Q: What does r2SCAN give for the (110) surface of Fe5Co4 [I4/mmm] (5.9 Å film)?
A: The density of states within about 0.2 eV of the Fermi energy is 0.679 states/eV per atom, the spin polarization near the Fermi level is -66.95 % and the largest atomic spin magnetic moment is 3.088 μ_B.

Q: What does r2SCAN give for CoCu₃Sn₆ (0 0 1) [P2₁/c, #14] (13.7 Å thick layer)?
A: The density of states within about 0.2 eV of the Fermi energy is 0.428 states/eV per atom.

Q: What does optB88-vdW give for Pd₄Cu₃In₂ (0 1 0) [C2/m, #12] (6.0 Å thick layer) (remark: doubtful)?
A: The density of states within about 0.2 eV of the Fermi energy is 0.481 states/eV per atom.

Q: What does r2SCAN give for a gallium atom occupying a boron lattice site (3-fold site) in TaMn₂B₄ [Immm, #71] (site fraction 1/20) (remark: doubtful)?
A: The energy of substitution is 4.2 eV.

Task: estimate the r2SCAN result for Ga substituting for Hg (next to 4 Te) in Hg2Zn5Se2Te5 [P1] (1 in 4).
Answer: calculated largest gap near EF 0.689 eV and calculated occupied-unoccupied gap 0.000 eV

Task: estimate the r2SCAN+rVV10 result for a lead atom occupying a bismuth lattice site (site 1 of 2) in rhombohedral barium bismuthate (site fraction 1/6).
Answer: energy of substitution 0.4 eV

Q: What does PBEsol give for a tin atom occupying a gallium lattice site (site 2 of 2) in MgScIr₄Ga₂ [P4/mmm, #123] (with 12.5% tin)?
A: The density of states within about 0.4 eV of the Fermi energy is 0.177 states/eV per atom.

Task: estimate the r2SCAN+SOC result for IrPdCuGa (1 1 0) [F-43m, #216] (4.2 Å thick layer) (remark: doubtful: it includes the strain energy of another functional's geometry).
Answer: surface energy 1.7 J/m^2

Task: estimate the r2SCAN result for Ti substituting for Nb in Li2TaNbO6 [P4mm] (1 in 4).
Answer: net μ_spin per cell 1 μ_B and largest atomic spin magnetic moment 0.201 μ_B

Q: What does LDA give for a (001) film of Y6Ru5Ag (about 7 Å thick ({110} on the underlying cubic axes))?
A: The electron work function is 3.5 eV.

Task: estimate the LDA result for a vanadium atom occupying a niobium lattice site in a sheet of niobium disulfide (site fraction 1/12).
Answer: density of states within about 0.4 eV of the Fermi energy 0.514 states/eV per atom, net μ_spin per cell 0.002 μ_B and largest atomic spin magnetic moment 0.001 μ_B

Task: estimate the HSE06 result for a neutral nitrogen interstitial defect in Hf₂Ga₂Al [Fdd2, #43] (30-atom cell, μi = μi(pure element)) (remark: doubtful: it includes the strain energy of another functional's geometry).
Answer: formation energy E_f -0.4 eV